Nb3Ru2CuSn3 (space group Imm2, No. 44) by r²SCAN → ΔE_f -0.23 eV per atom